Computed values

formula	symmetry	functional	volume [Å³/atom]
Sr₂Ir₃Zn₉	#15	DFT (r2SCAN)	17.6